DFT results

Compound & Case & Method & Remark & Thermodynamic energy threshold E$_{thr}$ at 0 K [eV] \\
\hline
gas-phase DEA reaction SiFBr + e⁻ → SiBr⁻ + F & - & B2GP-PLYP-D3(BJ)//ωB97X-D3(BJ) & not checked against measurements & 4.91 \\
the gas-phase ion-pair formation e⁻ + HCS → CS⁺ + H⁻ + e⁻ & - & B2GP-PLYP-D3(BJ)//ωB97X-D3(BJ) & not checked against measurements; spin-contaminated & 13.09 \\
gas-phase ion-pair formation e⁻ + InF3(NCMe) → InF2(NCMe)⁺ + F⁻ + e⁻ & NCMe: acetonitrile & B2GP-PLYP-D3(BJ)//ωB97X-D3(BJ) & not checked against measurements & 8.55 \\
gas-phase EI fragmentation pathway ZrO(OH) + e⁻ → [ZrO]⁺ + OH + 2e⁻ & - & CCSD(T)//ωB97X-D3(BJ) & not checked against measurements & 12.00 \\
gas-phase dissociative ionization e⁻ + BH3(NMe3) → BH3 + NMe3⁺ + 2 e⁻ & - & CCSD(T)//ωB97X-D3(BJ) & not checked against measurements & 9.39 \\
dissociative electron attachment to gas-phase CuH producing Cu⁻ and H & - & ωB97M-V//ωB97X-D3(BJ) & not checked against measurements & 1.67 \\
gas-phase reaction e + HfCl$_{3}$(NH$_{3}$) → NH$_{3}$⁺ + HfCl$_{3}$ + 2e & - & ωB97M-V//ωB97X-D3(BJ) & not checked against measurements & 11.14 \\
gas-phase dissociative ionization e⁻ + NMe3 → CH2NMe2⁺ + H + 2 e⁻ & parent molecule: trimethylamine & r2SCAN-D4//ωB97X-D3(BJ) & - & 9.37 \\
gas-phase ion-pair formation e⁻ + Si(iBu)Cl3 → SiCl3⁻ + iBu⁺ (rearranged) + e⁻ & - & PBE0-D3(BJ)//ωB97X-D3(BJ) & not checked against measurements & 7.37 \\
ion-pair production in the gas phase (e + ZrCl$_{4}$(OH$_{2}$) → ZrCl$_{3}$(OH$_{2}$)⁺ + Cl⁻ + e) & - & r2SCAN-D4//ωB97X-D3(BJ) & not checked against measurements & 7.60 \\
InHF + Cl⁺ + 2e⁻ channel in the electron ionization of gas-phase InHFCl & - & PBE0-D3(BJ)//ωB97X-D3(BJ) & not checked against measurements & 16.81 \\
the gas-phase ion-pair formation e⁻ + TaCl4(NH2) → TaCl3(NH2)⁺ + Cl⁻ + e⁻ & - & r2SCAN-D4//ωB97X-D3(BJ) & not checked against measurements & 7.07 \\